Calculated properties

formula; space group; system; theory; calculated bandgap energy [eV]
TiCu2Al; P63/mmc; (10-10) surface, 7.1 Å film; DFT-PBEsol; 0.0